{"compound": "one K adatom on free-standing monolayer h-BN with a four-atom hole (one N and its three neighbours) whose 6 rim atoms each carry one H", "method": "rev-vdW-DF2 on r2SCAN+rVV10 geometries", "remark": "not checked against measurements", "penetration barrier through the sheet from the landing site [eV]": 1.60}
{"compound": "one Bi atom on suspended single-layer 1H-WSe2 with a pair of neighbouring V_Se in the upper face", "method": "r2SCAN+rVV10", "remark": "not checked against measurements", "top-to-bottom penetration barrier (Eb) from the as-landed adsorbed state [eV]": 6.68, "penetration barrier from below, relative to the landing site [eV]": 4.01}
{"compound": "one Pd atom on free-standing monolayer h-BN with a single B vacancy, at 4% biaxial tension", "method": "HSE06+rVV10 on r2SCAN+rVV10 geometries", "remark": "not checked against measurements; leaving the opening costs more", "penetration barrier through the sheet from the landing site [eV]": 0.98}
{"compound": "single Sb atom on unsupported 1H-phase MoSe2 monolayer with one Mo atom removed", "method": "rev-vdW-DF2 on r2SCAN+rVV10 geometries", "remark": "not checked against measurements; the top is a crossing of two electronic states; a trap on the path costs more to leave; assumes that the spin changes freely; leaving the opening costs more", "penetration barrier through the sheet from the landing site [eV]": 1.06}
{"compound": "single platinum atom on free-standing graphene with a C monovacancy under a 6% biaxial tensile strain", "method": "rev-vdW-DF2 on r2SCAN+rVV10 geometries", "remark": "not checked against measurements; leaving the opening costs more", "penetration barrier through the sheet from the landing site [eV]": 1.02}
{"compound": "individual Hf atom on free-standing graphene with a pore-6 defect (six atoms of one ring removed) and 6 O substitutionals on the rim sites", "method": "r2SCAN+rVV10", "remark": "not checked against measurements; the atom falls into the opening, which then holds it; a hop in from further out wasn't calculated; leaving the opening costs more", "penetration barrier through the sheet from the landing site [eV]": 0.00}
{"compound": "one indium atom on an unsupported 1H-phase WSe2 monolayer with one selenium vacancy on the upper side", "method": "HSE06+rVV10 on r2SCAN+rVV10 geometries", "remark": "not checked against measurements", "top-to-bottom penetration barrier (Eb) from the as-landed adsorbed state [eV]": 6.12, "penetration barrier from below, relative to the landing site [eV]": 5.22}
{"compound": "one Au atom on free-standing graphene with a single C vacancy, at 6% biaxial tension", "method": "RPBE on r2SCAN+rVV10 geometries", "remark": "not checked against measurements; leaving the opening costs more", "penetration barrier through the sheet from the landing site [eV]": 0.85}
{"compound": "one K atom on free-standing pristine monolayer 1T-SnS2", "method": "HSE06+rVV10 on r2SCAN+rVV10 geometries", "remark": "not checked against measurements; may not be converged", "penetration barrier through the sheet from the landing site [eV]": 5.17}
{"compound": "one Ti atom on suspended single-layer 1H-WS2 with a pair of neighbouring V_S in the upper face", "method": "RPBE on r2SCAN+rVV10 geometries", "remark": "not checked against measurements", "top-to-bottom penetration barrier (Eb) from the as-landed adsorbed state [eV]": 4.19, "penetration barrier from below, relative to the landing site [eV]": 1.85}
{"compound": "Ag adatom on free-standing O-doped 1H-MoSe2 monolayer (one upper-face Se replaced by O)", "method": "rev-vdW-DF2 on r2SCAN+rVV10 geometries", "remark": "not checked against measurements", "top-to-bottom penetration barrier (Eb) from the as-landed adsorbed state [eV]": 4.00, "penetration barrier from below, relative to the landing site [eV]": 3.93}
{"compound": "one Ta atom on substrate-free monolayer 1H-WS2 with a W-centred vacancy including three of its first-shell S atoms (cut from the top face)", "method": "HSE06+rVV10 on r2SCAN+rVV10 geometries", "remark": "not checked against measurements; leaving the opening costs more", "top-to-bottom penetration barrier (Eb) from the as-landed adsorbed state [eV]": 0.05, "penetration barrier from below, relative to the landing site [eV]": 0.99}
{"compound": "one Na atom on free-standing graphene with a 21.8° tilt boundary of pentagons and heptagons", "method": "HSE06+rVV10 on r2SCAN+rVV10 geometries", "remark": "not checked against measurements", "penetration barrier through the sheet from the landing site [eV]": 10.46}
{"compound": "In adatom on free-standing N-doped monovacancy graphene, with the 3 atoms around the C vacancy replaced by N", "method": "rev-vdW-DF2 on r2SCAN+rVV10 geometries", "remark": "not checked against measurements", "penetration barrier through the sheet from the landing site [eV]": 5.28}
{"compound": "single Ti adatom on freestanding monolayer graphene with a divacancy edged by 4 alternating N and O dopants", "method": "rev-vdW-DF2 on r2SCAN+rVV10 geometries", "remark": "not checked against measurements; leaving the opening costs more", "penetration barrier through the sheet from the landing site [eV]": 0.37}
{"compound": "single Li atom on unsupported 1H-phase TaS2 monolayer with one Ta atom removed", "method": "r2SCAN+rVV10 on rev-vdW-DF2 geometries", "remark": "not checked against measurements; a trap on the path costs more to leave; noisy, as this method makes the sheet falsely magnetic", "penetration barrier through the sheet from the landing site [eV]": 0.30}
{"compound": "one K atom on a free-standing octahedral (1T) PtS2 monolayer missing one S atom from its upper face", "method": "RPBE on r2SCAN+rVV10 geometries", "remark": "not checked against measurements", "top-to-bottom penetration barrier (Eb) from the as-landed adsorbed state [eV]": 5.13, "penetration barrier from below, relative to the landing site [eV]": 4.95}
{"compound": "isolated Pd atom on a suspended pristine 1T-HfSe2 monolayer", "method": "r2SCAN+rVV10", "remark": "not checked against measurements; may not be converged", "penetration barrier through the sheet from the landing site [eV]": 2.02}
{"compound": "one Hf atom on suspended single-layer 1H-WS2 with a pair of neighbouring V_S in the upper face", "method": "r2SCAN+rVV10", "remark": "not checked against measurements; from below, a trap on the path costs more to leave", "top-to-bottom penetration barrier (Eb) from the as-landed adsorbed state [eV]": 4.60, "penetration barrier from below, relative to the landing site [eV]": 0.95}
{"compound": "one Cr atom on defect-free freestanding single-layer 1H-TaS2", "method": "rev-vdW-DF2", "remark": "not checked against measurements; assumes that the spin changes freely", "penetration barrier through the sheet from the landing site [eV]": 2.99}
{"compound": "individual H atom on an unsupported graphene layer without defects", "method": "r2SCAN+rVV10", "remark": "r2SCAN+rVV10 missed the one such barrier measured; the atom probably desorbs more easily than it passes", "penetration barrier through the sheet from the landing site [eV]": 4.22}
{"compound": "Rh single atom + V_S(top) + V_S(bottom), nearest pair, in free-standing 1T-HfS2 monolayer", "method": "r2SCAN+rVV10", "remark": "not checked against measurements; leaving the opening costs more", "penetration barrier through the sheet from the landing site [eV]": 1.79}
{"compound": "Ca adatom on a free-standing GaSe monolayer containing a single top-layer Se vacancy", "method": "RPBE on r2SCAN+rVV10 geometries", "remark": "not checked against measurements; from below, a trap on the path costs more to leave", "top-to-bottom penetration barrier (Eb) from the as-landed adsorbed state [eV]": 1.07, "penetration barrier from below, relative to the landing site [eV]": 0.80}
{"compound": "one W atom on free-standing monolayer 1H-MoS2 with one S vacancy in the top face, under 2% biaxial tensile strain", "method": "HSE06+rVV10 on r2SCAN+rVV10 geometries", "remark": "not checked against measurements", "top-to-bottom penetration barrier (Eb) from the as-landed adsorbed state [eV]": 1.97, "penetration barrier from below, relative to the landing site [eV]": 1.51, "through-sheet diffusion barrier from the deepest site [eV]": 2.25}